Calculated properties

monoclinic Pb2SnHg3As3Sb3 (No. 8) was studied in DFT (r2SCAN), where its Debye temperature from elastic constants equals 146.7 K.